DFT results

Si: the Si(001) surface with 1 Ge and 3 O added, and 1 Si removed, structure a45f6e by r²SCAN => relative energy (starting structure = 0) -1.06 eV